DFT results

ordered WSe0.5Te1.5 (Imm2), Imm2 ordering, 36% unlike pairs by DFT (LDA) -> mean atomic volume 23.3 Å³ per atom
orthorhombic TiBaO3 by PBEsol+U (remark: doubtful) -> hole effective mass (harmonic mean over directions) 1.179 m0
VIrSr2O6 (I4/m) by DFT (PBE) -> calculated density 7.096 g/cc, lattice constant a 5.521 Å, cell parameter along the c axis 7.897 Å, average V-site bond length (6 nearest neighbors) 1.916 Å
BiSb3S6 (Cm) by MACE-MPA-0+D3(BJ) (machine-learned potential) (remark: without LO-TO splitting) -> highest Γ-point phonon frequency 282 cm⁻¹
Sn4Ag3Au2Cu3 (P2/m) by DFT (PBE) -> mean atomic volume 19.5 Å³ per atom
V2Se5 (I4/mmm) by r2SCAN+rVV10 -> average DOS within approximately ±0.2 eV of the Fermi level 0.707 states/eV per atom
MgBaAg2P2O8 (P-3m1) by HSE06@PBE -> computed direct gap Eg,dir 4.792 eV
Au2InSb3 (Imm2) by DFT (PBE) -> E_f -0.02 eV per atom
Ru2CeSi2 (I4/mmm), -3% strain applied along the [100] axis by DFT (PBE) -> magnetization M 0.07 μ_B/atom
Co4Rh (R-3m) by DFT (PBEsol) (remark: doubtful) -> average DOS within approximately ±0.2 eV of the Fermi level 1.169 states/eV per atom, spin polarisation near the Fermi level -51.27 %
ordered Mg0.5Zn0.5O (Pm), -0.5% (001) biaxial strain by DFT (PBE) -> longest O bond length in the first coordination shell 2.177 Å, strain component in the direction normal to (001) 0.285 %
anti-NiAs-type NbN by DFT (LDA) -> softest optical mode frequency at q = 0 (negative if unstable) 183.6 cm⁻¹
Ca2ScVO6 (I4/m), -2% biaxial strain in the (001) plane by r2SCAN+rVV10 -> mean atomic volume 11.0 Å³ per atom
BaSrRu2O6 (Imm2) by DFT (LDA) -> lattice constant a 5.508 Å, cell parameter along the b axis 7.783 Å, cell parameter along the c axis 5.548 Å, calculated density 7.304 g/cc, average nearest-neighbor distance ⟨dNN⟩ 2.076 Å, minimum first-shell distance around Ru 1.954 Å
Pt2SnTe6, isolated sheet by DFT (LDA) -> valence band maximum below the vacuum level 4.93 eV
SnSi4C5 (Imm2) by PET-OMAD-S (machine-learned potential) -> E_f -0.01 eV per atom
Co3Rh (R-3m) by DFT (PBE) -> computed energy band gap 0.00 eV
PdPtBr8 (Imm2) by SCAN (remark: doubtful: it includes the strain energy of another functional's geometry) -> E_f -0.37 eV per atom
SrLi4Se2Br2 (P4/mmm), -0.75% strain applied along the [110] axis by HSE06@PBE -> computed energy band gap 3.72 eV
ordered Hf0.875Zr0.125C (C2/m), at 5 gigapascals by DFT (PBE) -> mean atomic volume 12.4 Å³ per atom
AlGa6P3As4 (R3m), -1% (0001) biaxial strain by DFT (PBEsol) -> hole effective mass (harmonic mean over directions) 0.175 m0, strain energy per atom 2.561 meV atom⁻¹, average in-plane normal stress (+ tensile, − compressive) -1.806 GPa
InAl (R-3m) by DFT (PBE) -> average DOS within approximately ±0.2 eV of the Fermi level 0.453 states/eV per atom
MnTiSr2O6 (P4/mmm), [110], [001] shear strain component = +3% by DFT (LDA) (remark: not the ground state; doubtful) -> average DOS within approximately ±0.2 eV of the Fermi level 0.115 states/eV per atom, spin polarisation near the Fermi level 87.63 %
Ga6InAlSb8 (F-43m), at 1.5 gigapascals by DFT (r2SCAN) -> computed energy band gap 0.51 eV